First-principles data

At the r2SCAN+rVV10 level, Ba₃MgNb₂O₉ (barium magnesium niobium oxide) (#164) shows a formation energy of -3.29 eV atom⁻¹.

At the r2SCAN+rVV10 level, the platinum antimonide Pt₃Sb₂ (#72) shows a formation energy of -0.37 eV atom⁻¹.

At the r2SCAN+rVV10 level, Ta₃Te₄Se₂ (#12) shows a formation energy of -0.59 eV atom⁻¹.

According to r²SCAN, Na5GaGe2 (P21/m) has a formation energy of -0.20 eV atom⁻¹.

At the r²SCAN level, Cu₇₂Si₂₃Bi (#187) shows a formation energy of -0.03 eV atom⁻¹.

At the r²SCAN level, the yttrium copper ruthenium oxide Y₁₆CuRu₁₅O₄₈ (#2) shows a formation energy of -2.44 eV atom⁻¹.

According to r²SCAN, intermetallic Fe₃Ga₂ (#166) has a formation energy of -0.06 eV atom⁻¹.

According to r²SCAN, the hafnium tantalum silicide Hf₂TaSi₂ (#127) has a formation energy of -0.84 eV atom⁻¹.

At the PBEsol level, Hf₂BBi (#194) shows a formation energy of -0.55 eV atom⁻¹.

At the r²SCAN level, the silver platinum tin sulfide AgPt₈Sn₇S₈ (#1) shows a formation energy of -0.53 eV atom⁻¹.

At the r²SCAN level, intermetallic YNi₃ZnAl (#10) shows a formation energy of -0.49 eV atom⁻¹.

According to r²SCAN, the titanium tantalum carbide Ti₂Ta₂C₃ (#166) has a formation energy of -0.89 eV atom⁻¹.